Simulation summary

r²SCAN+rVV10 run on bare α-Al2O3(0001), surface O atom (bonded to 2 Al, and to B of the adsorbate; 0.3 Å above the adsorbate-free surface's top heavy atom) beside the adsorbed product of the step BCl3 → BCl2* + Cl*, coverage 0.73 per nm² (remark: the product may have lower forms) finished: minimum O–Al bond length = 1.84 Å, largest bonded O–Al distance = 2.08 Å, r(O_surf–B_ads) = 1.33 Å